Compound  Symmetry  Case  Theory  E_f [eV atom⁻¹]
LaAg2Bi2  Cmcm, No. 63  -  r2SCAN  -0.52
Li3Cu2O4  C2/m, No. 12  -  r2SCAN  -1.43
YZr2Pd9  P4/mmm, No. 123  -  r2SCAN  -0.87
PbCu2SiS4  P3_221, No. 154  -  r2SCAN+rVV10  -0.58
SrMgP2O7  P2_1/c, No. 14  -  r2SCAN  -2.90
La2SnSb  R-3m, No. 166  -  r2SCAN+rVV10  -1.09
Ba3ZnO4  C2/c, No. 15  no spin  r2SCAN+rVV10  -2.47
K2Nb3Se6  R32, No. 155  -  r2SCAN  -1.21